gaseous LaCp2Br (name: bromobis(cyclopentadienyl)lanthanum) was studied in binary-encounter-Bethe (BEB) theory on Hartree-Fock orbitals with an ωB97M-V threshold (remark: not checked against measurements), where its maximum total electron-impact ionization cross section equals 30.2 Å² and its peak position of the electron-impact ionization cross section equals 70 eV. Within binary-encounter-Bethe (BEB) theory on G0W0 levels//ωB97X-D3(BJ), gaseous SiCl(OH) (name: chloro(hydroxo)silicon) (remark: this method missed its lab check) is found to have a maximum total electron-impact ionization cross section of 8.51 Å². Within binary-encounter-Bethe (BEB) theory on G0W0 levels//ωB97X-D3(BJ), gaseous PO(OMe) (name: methoxooxophosphorus) (remark: this method missed its lab check) is found to have a maximum total electron-impact ionization cross section of 9.02 Å². gaseous GeMe(NMe2) (name: (dimethylamido)(methyl)germanium) was studied in binary-encounter-Bethe (BEB) theory on Hartree-Fock orbitals with an ωB97M-V threshold (remark: this method missed its lab check), where its maximum total electron-impact ionization cross section equals 14.5 Å². gaseous HfF4(NMe3) (name: tetrafluoro(trimethylamine)hafnium) was studied in binary-encounter-Bethe (BEB) theory on G0W0 levels//ωB97X-D3(BJ) (remark: not checked against measurements), where its maximum total electron-impact ionization cross section equals 18.7 Å² and its peak position of the electron-impact ionization cross section equals 96 eV. Within binary-encounter-Bethe (BEB) theory on G0W0 levels//ωB97X-D3(BJ), gaseous HfF3 (name: hafnium trifluoride) (remark: not checked against measurements) is found to have a maximum total electron-impact ionization cross section of 7.66 Å² and a peak position of the electron-impact ionization cross section of 102 eV. gaseous Hf(OMe)4(py) (name: tetramethoxo(pyridine)hafnium) was studied in binary-encounter-Bethe (BEB) theory on Hartree-Fock orbitals with an ωB97M-V threshold (remark: not checked against measurements), where its maximum total electron-impact ionization cross section equals 33.8 Å² and its peak position of the electron-impact ionization cross section equals 82 eV. Within binary-encounter-Bethe (BEB) theory on Hartree-Fock orbitals with an ωB97M-V threshold, gaseous Zn(NHMe) (name: (methylamido)zinc) (remark: this method missed its lab check; its ionization threshold is unsure) is found to have a maximum total electron-impact ionization cross section of 8.50 Å².